Computed values

optB88-vdW//rev-vdW-DF2 predicts that the reaction RuCp2* → Ru(cyclo[CCHCHCHCH])(Cp)* + H* on Ru(10-15) precovered with 11.8 H per nm² (surface cell area 1.69 nm²) (remark: the same calculation in rev-vdW-DF2 missed its lab check on clean surfaces' barriers) has a saddle-point energy with respect to the gaseous reactant of -1.46 eV.
r2SCAN+rVV10//rev-vdW-DF2 gives HCOOH* → HCOO* + H* on Mo(110) precovered with 1.7 C6H6/nm² (surface cell area 1.75 nm²) (remark: the same calculation in rev-vdW-DF2 missed its lab check on clean surfaces' barriers; any barrier to entering the layer is left out) a saddle-point energy with respect to the gaseous reactant of -1.40 eV.